Computed values

- Sc3NO3 (P2_1/m, no. 11): HSE06 computed smallest direct gap 2.479 eV